Calculated properties

[LDA] wurtzite GaN with 2.08% Zn on the cation sublattice and 2.08% O on the anion sublattice, stress-free, one quasi-random Ga47ZnN47O cell, single domain (remark: not checked against measurements): stiffness tensor element c11 = 361 GPa, stiffness tensor element c12 = 138 GPa, stiffness tensor element c13 = 101 GPa, stiffness tensor element c33 = 404 GPa, stiffness tensor element c44 = 94 GPa
[HSE06 (relaxed in HSE06)] V_O–2H complex in low-density a-InGaZnO4 (5.53 g/cm³), mean over sites (remark: a learned potential made the glass; not checked against measurements): reaction energy per H atom for vacancy filling by H2 gas (negative if favourable), vacancy charge 0 empty and 0 filled, E_F at the conduction band minimum = 0.15 eV, reaction energy per H atom for vacancy filling by H2 gas (negative if favourable), vacancy charge +2 empty and 0 filled, E_F at the conduction band minimum = 0.05 eV
[r2SCAN + Landauer transport] Σ11 (77-1)/(-5-57)[1-10] asymmetric tilt grain boundary in fcc Al (remark: this method missed its lab check): area-normalized resistance = 0.409 fΩ m², R̄ (incident from (77-1) grain) = 35.4 %, R̄ (incident from (-5-57) grain) = 36.9 %, area-normalized Landauer conductance = 0.8845 ×10¹⁵ S/m²
[HSE06+rVV10 on r2SCAN+rVV10 geometries] one Cu atom on free-standing monolayer 1H-WSe2 with two neighbouring empty Se columns (remark: not checked against measurements; leaving the opening costs more): trans-sheet penetration energy barrier measured from the as-landed position = 1.24 eV
[r²SCAN] (314) twin boundary in β-tin (remark: r2SCAN puts another bulk phase lower; a lower structure may exist; may depend on the cell's size): shortest distance between two tin atoms = 2.93 Å
[r2SCAN+rVV10] (111) surface of iridium with 25% of its fcc hollows occupied by oxygen in a 2×2 superstructure, C atom (bonded to 3 H and Si; one of 2 alike) of intact adsorbed SiMe2(NMe2)2, coverage 0.98 per nm²: length of the shortest carbon–hydrogen bond = 1.09 Å, longest C–H bond = 1.10 Å, bond distance R(C–Si) = 1.85 Å, height relative to the topmost heavy atom of the surface before adsorption = 2.7 Å
[PBE0-D3(BJ)] gaseous TiCpCl3: dipole moment μ = 4.38 D, energy of the highest occupied molecular orbital (HOMO) = -7.89 eV, computed ΔE_HOMO-LUMO = 5.03 eV, zero-point vibration energy = 235.5 kJ/mol, standard entropy S° at 298 K = 428 J/(mol K)
[r2SCAN+rVV10] free-standing ZrO2 slab (parent phase: tetragonal P42/nmc, orientation: (112), cation layers: 8), indexed on a 3.6 × 3.6 × 5.2 Å cell, 2×1 cell, bare (remark: not checked against measurements; it may have no barrier to the lower form; only metastable): effective CN in cation plane 1, numbered from the surface inward and averaged over both faces = 5.2, effective CN in cation plane 2, numbered from the surface inward and averaged over both faces = 6.0, effective CN in cation plane 3, numbered from the surface inward and averaged over both faces = 6.7, effective CN in cation plane 4, numbered from the surface inward and averaged over both faces = 6.5
[harmonic transition-state theory on optB88-vdW//rev-vdW-DF2] surface reaction NH2_ads → NH_ads + H_ads on single-crystal Rh(211) (remark: the same calculation in rev-vdW-DF2 missed its lab check on barriers): log10 of the rate constant of the forward reaction in s⁻¹ at 200 °C = 1.1, log10 of the rate constant of the forward reaction in s⁻¹ at 300 °C = 3.2, log10 of the rate constant of the forward reaction in s⁻¹ at 400 °C = 4.7, log10 of the reverse rate constant in s⁻¹ at 300 °C, per site at unit coverages = 4.4
[ωB97M-V//ωB97X-D3(BJ)] gaseous GaCl3(PMe3), name: trichloro(trimethylphosphine)gallium (remark: not checked against measurements): IE_v = 9.93 eV, AIE = 9.10 eV, adiabatic electron affinity (EA_a) = 0.61 eV, vertical detachment energy (VDE) of the anion = 2.41 eV
[r2SCAN ΔSCF on r2SCAN+rVV10 geometries] a-SiO2 (4.1 OH/nm²), C atom (in a molecule with no bond to the surface; bonded to 2 C and N) of intact adsorbed aniline, coverage 0.69 per nm² (remark: its lab check passed, but had no case like this; one small patch, and a learned potential made the glass; the surface is metastable, as it has a lower form): C 1s XPS peak position on a binding-energy scale zeroed at the adsorbate-free surface's vacuum level and calibrated with one measured line = 291.22 eV
[harmonic transition-state theory on optB88-vdW//rev-vdW-DF2] reaction of adsorbed cyclo[CCHCHCHCHCH] with adsorbed O to adsorbed cyclo[CCCHCHCHCH] and OH on Ru(10-11) (remark: the same calculation in rev-vdW-DF2 missed its lab check on barriers): log10 of the forward rate constant in s⁻¹ at 200 °C, per site at unit coverages = -2.2, log10 of the forward rate constant in s⁻¹ at 300 °C, per site at unit coverages = 0.5, log10 of the forward rate constant in s⁻¹ at 400 °C, per site at unit coverages = 2.5, log10 of the reverse rate constant in s⁻¹ at 300 °C, per site at unit coverages = 3.4